Computed values

formula, symmetry, case, functional, result
Ba₂AgSi, "R3m, #160", -, LDA (VWN), D(E) averaged from about 0.2 eV below to about 0.2 eV above E_F 0.669 states/eV per atom; average electron speed at the Fermi level 2.544 10⁵ m/s
Co₂Ag, "P3̄m1, #164", -, GGA-PBEsol, D(E) averaged from about 0.2 eV below to about 0.2 eV above E_F 0.771 states/eV per atom; spin polarisation near the Fermi level -58.50 %; largest on-site spin moment 1.708 Bohr magnetons
NbRh5, Cmmm, "(100) surface, 7.7 Å film", HISS, D(E) averaged from about 0.2 eV below to about 0.2 eV above E_F 0.778 states/eV per atom
YPtNi, "P6̄2m, #189", "(101̄0)-oriented surface, 11.7-Å-thick slab", r²SCAN, D(E) averaged from about 0.2 eV below to about 0.2 eV above E_F 0.659 states/eV per atom
W₈Ru, "I4/mmm, #139", "(110)-oriented surface, 13.3-Å-thick slab", DFT-LDA, D(E) averaged from about 0.2 eV below to about 0.2 eV above E_F 0.927 states/eV per atom
Ca₃In₃Sn₂, "Cmcm, #63", "(001)-oriented surface, 16.3-Å-thick slab", HSE, D(E) averaged from about 0.2 eV below to about 0.2 eV above E_F 0.382 states/eV per atom
Ir₃Pt, "I4/mmm, #139", -, GGA-PBEsol, D(E) averaged from about 0.2 eV below to about 0.2 eV above E_F 1.049 states/eV per atom; average electron speed at the Fermi level 4.892 10⁵ m/s
BaMg₂AgZn, "I4mm, #107", "(100)-oriented surface, 9.1-Å-thick slab", HSE, D(E) averaged from about 0.2 eV below to about 0.2 eV above E_F 0.517 states/eV per atom
Pt3S2Se2Te2, Cm, "(010) surface, 7.7 Å film", DFT-LDA, D(E) averaged from about 0.2 eV below to about 0.2 eV above E_F 0.424 states/eV per atom
TaVSi, P4/nmm, "(100) surface, 8.8 Å film", HSE, D(E) averaged from about 0.2 eV below to about 0.2 eV above E_F 0.475 states/eV per atom
Y₂CuAs₂, -, "slab cut parallel to the (112̄0) plane, thickness: approx. 8 Å, indexing: ordered cell, substitution: Ag for outermost Cu", DFT-LDA, D(E) averaged from about 0.2 eV below to about 0.2 eV above E_F 0.482 states/eV per atom
Co₄Ni₃, "Immm, #71", -, PBEsol+SOC, D(E) averaged from about 0.2 eV below to about 0.2 eV above E_F 1.083 states/eV per atom; largest on-site spin moment 1.659 Bohr magnetons; maximum absolute local orbital moment 0.079 Bohr magnetons
Ta₃Si, "I4̄, #82", "(110)-oriented surface, 14.4-Å-thick slab", DFT-LDA, D(E) averaged from about 0.2 eV below to about 0.2 eV above E_F 0.787 states/eV per atom
RuPdGa2, Fm-3m, "(110) surface, 8.5 Å film", HSE, D(E) averaged from about 0.2 eV below to about 0.2 eV above E_F 0.328 states/eV per atom
PtAg₃, "I4/mmm, #139", -, r²SCAN, D(E) averaged from about 0.2 eV below to about 0.2 eV above E_F 0.268 states/eV per atom; average electron speed at the Fermi level 10.09 10⁵ m/s
BaSrCu2Si2, P-3m1, "(11-20) surface, 8.2 Å film", r²SCAN, D(E) averaged from about 0.2 eV below to about 0.2 eV above E_F 0.809 states/eV per atom